Calculated properties

With HSEsol, we obtain for ordered Ga0.8Al0.2As (I-4m2) a calculated smallest direct gap of 1.187 eV. Experimentally, Ga0.8Al0.2As (alloy, F-43m) has a band gap of 1.7 eV (film, host layers of quantum well solar cell).